| Crystal | Symmetry | Method | Formation energy per atom [eV per atom] |
|---|---|---|---|
| BiMnSe2Br | C2/m | r²SCAN+rVV10 | -0.78 |